With PBE+U, we obtain for LiFeAl10O17 (R3m) a ΔE_f of -3.19 eV per atom.
Calculations on RuCuAl4 (No. 123) with PBE (remark: doubtful: it includes the strain energy of another functional's geometry) yield a ΔE_f of -0.27 eV per atom.
Calculations on La3AlO6 (No. 148) with SCAN (remark: doubtful: it includes the strain energy of another functional's geometry) yield a ΔE_f of -3.60 eV per atom.
Calculations on Mn10Ga3As3 (No. 189) with PBE yield a ΔE_f of -0.07 eV per atom.
Calculations on Ta2NbC3 (No. 164) with PET-OMat-S (machine-learned potential) yield a ΔE_f of -0.60 eV per atom.
With MACE-MPA-0 (machine-learned potential), we obtain for GeBiSbTe4 (C2/m) a ΔE_f of -0.04 eV per atom.
With PET-OMAD-S (machine-learned potential), we obtain for Sc2InBN4 (No. 156) a ΔE_f of -0.79 eV per atom.
Calculations on LiLa4NiO8 (No. 65) with PBE+U yield a ΔE_f of -3.20 eV per atom.
Calculations on PbSi2Ge3 (No. 20) with PW91 (remark: doubtful: it includes the strain energy of another functional's geometry) yield a ΔE_f of 0.15 eV per atom.
Calculations on CdHf5 (No. 189) with SevenNet-0 (machine-learned potential) yield a ΔE_f of 0.02 eV per atom.
With PBEsol, we obtain for SnBi (No. 166) (remark: doubtful: it includes the strain energy of another functional's geometry) a ΔE_f of 0.10 eV per atom.
Calculations on Cr3TaCN3 (No. 156) with PET-OMat-S (machine-learned potential) yield a ΔE_f of -0.48 eV per atom.